MgTa2O6 [P42/mnm], (001) surface, 18.4 Å film
functional: MS2
remark: doubtful: it includes the strain energy of another functional's geometry
surface energy: 2.2 J/m²

Li$_2$LuBiS$_4$ [C2/m, no. 12], (010) surface, 5.8 Å slab
functional: PET-MAD-S 1.6 (machine-learned potential)
surface energy: 0.9 J/m²